[MACE-MPA-0 (machine-learned potential)] SnBaS₃ [Pnma], (010) surface plane, 3.9 Å slab: surface energy γ = 0.1 J m⁻²
[DFT (LDA)] TaKCsBr₄I₂ [I4̄m2]: calculated band gap Eg = 0.0 eV
[WC] RuWTa₂ [Fm3̄m], Ru(W)⁰, 32-atom host supercell, chemical potentials taken from the elemental phases (remark: doubtful: it includes the strain energy of another functional's geometry): E_form = -0.2 eV
[optB88-vdW] Zr3IrRh2Zn3 [P31m], neutral N interstitial, 27-atom cell, from the pure elements (remark: doubtful: it includes the strain energy of another functional's geometry): E_form = -1.3 eV
[DFT (LDA)] Pt₄S₅Te₃ [Pm]: electronic DOS in a window of about ±0.4 eV centered on the Fermi energy = 0.298 states/eV per atom
[MACE-MPA-0 (machine-learned potential)] GaPt₄Pd₂La₂ [C2]: polycrystalline transverse sound velocity = 1.793 km s⁻¹, Debye temperature from elastic wave velocities = 222.7 K
[HSE12s] Ga₄Zn₃PtBa₂ [P4̄m2]: electronic DOS in a window of about ±0.4 eV centered on the Fermi energy = 0.425 states/eV per atom
[PET-OMat-S (machine-learned potential)] Ag4Cu [P4/nmm], (100) surface, 11.4 Å film: surface energy γ = 0.9 J m⁻²